Relaxed structures from a DFT study of these cases:
- an N dangling bond (backed by two Si and one Ga) with O in place of the N near the interface of Si3N4 on the polar faces of GaN
- an N dangling bond (backed by two Si and one Ga) near the interface of Si3N4 on the polar faces of GaN

They can include metastable forms and reference structures, such as a clean host or a free molecule. Learned potentials proposed many of the starting structures, and made any amorphous part.

A periodic cell (Ga75H20N145OSi50, charge +1, net moment 1 μB), relaxed in HSE06:
291
Lattice="11.4786 0 0 -0.4415 11.4701 0 -0.2932 -0.2245 23.9293" pbc="T T T"
H 7.236 10.312 0.015
N 10.155 1.235 0.442
N 0.019 6.631 0.538
N 9.181 4.403 0.679
N 6.989 1.969 0.809
N 3.835 2.718 0.826
N 0.754 3.567 0.83
N 6.129 4.983 0.75
N 2.165 8.865 0.819
N 10.533 9.638 0.781
N 4.302 11.091 0.769
N 1.683 0.439 0.853
N 8.293 7.359 0.918
N 5.26 8.086 0.878
N 3.04 5.779 1.036
N 7.412 10.409 1.002
Ga 8.736 2.496 1.249
Ga 10.113 7.849 1.345
Ga 9.224 10.976 1.312
Ga 6.526 0.275 1.445
Ga 3.377 0.892 1.445
Ga 0.386 1.671 1.356
Ga 5.692 3.17 1.405
Ga 10.937 4.872 1.413
Ga 7.855 5.56 1.45
Ga 4.847 6.285 1.426
Ga 1.692 7.1 1.393
Ga 0.828 10.195 1.386
Ga 2.541 3.977 1.492
Ga 3.915 9.351 1.486
Ga 7.004 8.628 1.554
N 0.353 1.742 3.333
N 8.795 2.503 3.266
N 10.964 4.83 3.331
N 1.694 7.081 3.341
N 10.104 7.844 3.306
N 9.217 10.936 3.293
N 6.531 0.194 3.397
N 3.474 0.949 3.395
N 5.649 3.261 3.362
N 2.567 4.007 3.404
N 7.869 5.549 3.369
N 4.8 6.311 3.364
N 3.907 9.363 3.401
N 0.813 10.118 3.356
N 6.997 8.61 3.455
Ga 1.682 0.451 3.983
Ga 10.087 1.234 3.993
Ga 7.012 1.993 3.956
Ga 3.908 2.725 4.035
Ga 0.787 3.505 4.006
Ga 9.204 4.264 3.981
Ga 6.105 5.02 4.021
Ga 3.02 5.803 4.01
Ga -0.066 6.594 4.018
Ga 8.346 7.332 4.015
Ga 2.124 8.87 4.024
Ga 10.526 9.647 3.977
Ga 7.454 10.428 4.008
Ga 5.227 8.091 4.057
Ga 4.344 11.159 4.056
N 7.006 1.985 5.925
N 0.812 3.508 5.95
N 9.215 4.272 5.927
N 3.023 5.801 5.949
N 10.53 9.642 5.933
N 1.692 0.454 5.951
N 10.094 1.219 5.954
N 3.902 2.74 5.975
N 6.113 5.031 5.954
N -0.061 6.576 5.953
N 8.342 7.338 5.95
N 5.226 8.088 5.982
N 2.135 8.866 5.961
N 7.454 10.41 5.957
N 4.343 11.154 5.994
Ga 6.56 0.207 6.599
Ga 3.448 0.959 6.626
Ga 0.383 1.725 6.621
Ga 8.761 2.49 6.585
Ga 5.675 3.24 6.597
Ga 2.577 4.016 6.609
Ga 10.979 4.782 6.594
Ga 7.885 5.548 6.567
Ga 4.788 6.296 6.609
Ga 1.712 7.082 6.601
Ga 10.104 7.868 6.594
Ga 7.006 8.619 6.576
Ga 3.898 9.368 6.616
Ga 0.815 10.147 6.612
Ga 9.216 10.907 6.611
N 8.76 2.493 8.534
N 5.671 3.232 8.542
N 10.995 4.78 8.539
N 7.883 5.557 8.499
N 4.793 6.283 8.546
N 1.722 7.082 8.535
N 10.114 7.883 8.536
N 7 8.619 8.517
N 6.551 0.192 8.558
N 3.452 0.959 8.577
N 0.398 1.722 8.589
N 2.582 4.014 8.557
N 3.901 9.352 8.55
N 0.833 10.141 8.574
N 9.221 10.9 8.578
Ga 9.208 4.294 9.138
Ga -0.047 6.586 9.142
Ga 8.338 7.344 9.121
Ga 5.238 8.075 9.148
Ga 10.095 1.237 9.177
Ga 6.996 1.975 9.197
Ga 3.902 2.745 9.222
Ga 0.839 3.509 9.245
Ga 6.132 5.011 9.166
Ga 3.019 5.794 9.207
Ga 2.144 8.852 9.227
Ga 10.57 9.649 9.243
Ga 7.435 10.389 9.177
Ga 4.326 11.136 9.189
Ga 1.713 0.433 9.283
N 8.352 7.368 11.032
N 10.076 1.243 11.131
N 9.205 4.325 11.059
N 6.147 4.979 11.112
N 3.013 5.796 11.147
N -0.049 6.617 11.057
N 5.256 8.041 11.079
N 4.297 11.086 11.124
N 6.998 1.958 11.16
N 3.9 2.751 11.171
N 0.835 3.521 11.233
N 2.159 8.824 11.179
N 7.437 10.389 11.166
N 1.723 0.415 11.258
N 10.594 9.7 11.272
Ga 9.191 10.95 11.649
Ga 8.771 2.552 11.726
Ga 10.967 4.854 11.665
Ga 7.878 5.613 11.726
Ga 4.804 6.246 11.715
Ga 10.101 7.868 11.732
Ga 7.007 8.571 11.714
Ga 6.487 0.165 11.754
Ga 5.668 3.215 11.786
Ga 1.683 7.044 11.824
Ga 3.942 9.274 11.759
Ga 3.497 0.956 11.865
Ga 0.372 1.709 11.857
Ga 2.61 4.047 11.929
Ga 0.953 10.095 12.021
H 0.214 1.525 13.392
H 3.725 1.118 13.451
N 6.091 0.046 13.582
N 8.921 2.958 13.569
N 10.801 5.191 13.593
N 8.089 5.778 13.635
N 5.011 6.099 13.609
N 10.002 7.807 13.623
N 6.986 8.271 13.595
N 1.402 7.131 13.742
N 4.062 8.681 13.744
N 2.939 4.278 13.805
N 5.555 3.143 13.866
O 8.87 0.18 14.019
H -0.019 4.525 14.024
N 1.563 9.815 13.963
H 6.524 3.387 14.098
Si 9.155 4.577 14.09
H 4.268 9.614 14.131
Si 8.407 7.42 14.154
Si 5.498 7.606 14.198
Si -0.216 6.832 14.268
Si 4.542 4.649 14.363
H 0.448 2.645 14.485
Si 2.384 8.341 14.485
Si 5.558 1.362 14.61
Si 6.939 11.266 14.672
Si 8.779 1.755 14.765
N 0.548 3.396 15.169
Si 2.17 3.906 15.277
Si 0.878 10.595 15.258
N 7.19 1.44 15.364
N 1.492 0.807 15.506
N 10.669 10.615 15.695
N 9.21 4.331 15.755
N 4.626 0.458 15.92
N 10.074 1.844 15.926
N 3.361 2.732 15.85
N 5.7 7.657 15.906
N 8.472 7.861 15.859
N 6.589 10.194 15.928
N -0.39 6.786 16.018
N 4.692 4.824 16.094
Si 10.613 3.457 16.187
N 2.812 8.043 16.172
Si -0.148 0.772 16.261
Si 2.987 1.173 16.288
H 9.045 5.116 16.369
N 1.944 5.253 16.406
Si 7.044 8.605 16.43
Si 9.809 7.59 16.9
Si 4.383 7.929 16.902
N 1.307 10.04 16.902
Si 5.261 10.87 16.922
Si 4.52 3.333 16.991
H 6.388 2.044 17.063
Si 3.438 5.393 17.205
Si 0.489 5.749 17.157
Si -0.35 10.193 17.304
N 4.255 9.571 17.536
N 11.066 4.215 17.628
Si 2.521 9.167 17.599
N 5.67 2.348 17.731
H 6.81 6.049 17.846
N 2.56 1.363 17.934
N -0.154 0.31 18.004
N 10.323 8.905 17.952
N 9.403 6.436 18.093
N 4.062 6.697 18.102
N 7.089 8.772 18.148
N 6.845 0.119 18.18
N 3.49 4.006 18.212
H 1.968 0.643 18.321
H 8.759 2.146 18.65
N 0.608 6.738 18.596
Si 7.933 5.994 18.797
Si 2.66 2.733 18.941
Si 7.37 10.361 18.876
Si 5.907 1.274 19.15
N 9.648 2.209 19.137
Si 10.068 3.889 19.064
N 8.36 4.43 19.347
N 2.112 8.846 19.337
Si 10.363 0.68 19.414
Si 10.568 6.516 19.377
N 8.976 10.667 19.509
Si 10.113 9.296 19.641
Si 6.503 8.126 19.707
Si 4.278 6.282 19.818
Si 1.607 7.268 19.934
N 4.978 -0.066 19.956
N 1.292 3.035 19.977
N 3.795 2.301 20.136
N 10.933 4.984 20.097
N 5.428 4.908 20.189
N 7.498 6.862 20.248
N 2.569 5.866 20.284
N 9.901 7.773 20.328
N 4.897 7.925 20.268
N 6.638 9.752 20.314
N 6.387 2.481 20.368
Si 7.107 4.043 20.429
N 2.138 0.318 20.512
Si 1.134 4.665 20.612
N -0.024 9.886 20.599
Si 1.719 10.062 20.574
Si 3.771 0.734 20.793
Si 4.888 3.368 20.75
Si 4.785 9.739 20.793
Si 1.129 1.599 21.049
N 10.99 0.934 21.141
H -0.381 10.697 21.114
Si 8.687 7.376 21.464
H 0.158 8.229 21.506
N 0.7 7.367 21.561
N 3.142 9.882 21.67
Si 7.264 10.088 21.908
N 8.37 0.276 22.153
N 7.364 4.298 22.173
N 0.798 4.84 22.343
N 8.195 8.737 22.331
N 4.504 3.644 22.417
N 9.541 6.025 22.366
N 5.534 10.142 22.401
H 7.565 0.82 22.479
N 4.078 0.936 22.473
Si 9.808 1.253 22.49
N 1.672 2.301 22.54
N 10.126 3.035 22.525
H 5.487 6.121 22.568
Si -0.177 6.238 22.625
Si 8.97 4.395 22.83
Si 5.793 4.718 22.917
Si 4.055 10.824 22.942
Si 3.423 2.398 23.026
Si 0.374 3.349 23.03
H 1.918 8.645 23.728
H 10.165 9.398 23.691
H 7.953 7.302 23.838
H 5.022 7.928 23.791
